Simulation summary

According to DFT (PBE), AgAu₂Ni [F4̄3m] (fixed Cu₂NiAg cell) has a density of states within about 0.2 eV of the Fermi level of 0.385 states/eV per atom, a mean Fermi velocity of 7.402 10⁵ m/s and a largest spin moment on one atom of 0.000 μB. At the DFT (r2SCAN) level, NaMgVF6 [P-31c] shows a largest spin moment on one atom of 1.850 μB. According to DFT-LDA, CrN₂Ti [P4/mmm] (under biaxial strain of +2.4% in the (110) plane, other dimensions fixed) has a density of states within about 0.2 eV of the Fermi level of 0.481 states/eV per atom, a mean Fermi velocity of 4.375 10⁵ m/s, a spin polarisation near the Fermi level of 17.21 %, a largest spin moment on one atom of 2.178 μB, an energy relative to the unstrained cell of 22.38 meV/atom and a mean in-plane stress, positive in tension of 16.22 GPa. At the DFT-LDA level, O₆SnSrTi₂ [Fm3̄m] (remark: doubtful) shows a hole mass (harmonic mean over directions) of 0.658 m_e.